## Be2MgTe5Zn2 [R3m]
PET-OMAD-S (machine-learned potential) results
B0: 48 GPa